Simulation summary

Fe4GaAlN2 (P-6m2) by PET-OMat-S (machine-learned potential) => lowest optical phonon at the zone centre (negative if imaginary) 73.62 cm⁻¹